## α-cristobalite SiO2(101) at a surface fluorine density of 4.9 nm⁻², ligand transfer F* + GeCl4 → Cl* + GeFCl3, which hands Cl to a top Si atom (originally bonded to 3 O and 1 F), in-plane supercell area: 1.63 nm2
r2SCAN+rVV10 results
qTS(Si) of the reacting atom (Bader): 3.31 e
qTS(F) of the reacting atom (Bader): -0.80 e
qTS(Ge) of the reacting atom (Bader): 2.06 e
qTS(Cl) of the reacting atom (Bader): -0.63 e

## amorphous Si3N4 with surface densities of 4.3 NH2 and 4.3 NH per nm², reaction [C2H3O2]* + TiCl4 → Cl* + [C2H3O2]TiCl3 at a full inhibitor layer of acetic acid (bound by AcOH + NH2* → C2H3O2* + NH3; 4.3 per nm²), 1.16 nm² periodic slab model
r2SCAN+rVV10 results
remark: one patch of a glass that a learned potential made; the slab has a lower form
Bader atomic charge of the Si atom taking part in the reaction, at the transition state: 3.21 e
Bader atomic charge of the O atom taking part in the reaction, at the transition state: -1.34 e
Bader atomic charge of the Ti atom taking part in the reaction, at the transition state: 2.05 e
Bader atomic charge of the Cl atom taking part in the reaction, at the transition state: -0.56 e